When CH3CHI adsorbed on Mo(110) precovered with 1.7 PhEt per nm² (1.75 nm² cell, PhEt: ethylbenzene) is calculated with r2SCAN+rVV10//rev-vdW-DF2 (remark: the same calculation in rev-vdW-DF2 missed its lab check on clean surfaces; an adsorbed state may be short-lived; the search may have missed a lower arrangement of the layer), the reaction energy to form it from the gases CH₄, HI and H₂ is 2.58 eV.
When (001)-oriented polar orthorhombic HfO₂ (space group Pca2_1) between short-circuited titanium-terminated TiN(111) electrodes (8 cation planes thick, rock-salt TiN strained to fit the film, abrupt single-domain model, polarization counted from cubic fluorite, with 1/2 O removed and 1/2 F added for each outermost cation at its top interface, at the bottom electrode) is calculated with TASK on r2SCAN+rVV10 geometries (remark: the same calculation in r2SCAN+rVV10 missed its lab check; includes any change in the interface's bonding), the ferroelectric modulation of the electron barrier height (polarisation away from minus towards the electrode) is -0.19 eV.
We ran PW6B95-D3(BJ)//ωB97X-D3(BJ) on the exchange reaction MoBr₄(g) + SiH₂I₂(g) → MoBr₃I(g) + SiH₂BrI(g) (remark: not checked against measurements) and found that its enthalpy change of the reaction at 298 K is -11.1 kJ/mol.
We ran r2SCAN on a complex of a Si-on-Hf substitution and a Si-on-Hf substitution in ferroelectric orthorhombic hafnium oxide (charge -2, C1 symmetry, atom: the defect's Si with the shorter distance to its nearest O, with 3 O, 1 Si and 1 Hf as neighbours) and found that its single-atom spring constant k_max along the stiffest direction with all other atoms clamped is 49.8 eV/Å², its on-site IFC (intermediate axis, other atoms fixed) is 35.3 eV/Å² and its self-force constant along the softest principal axis with the rest of the lattice frozen is 18.1 eV/Å².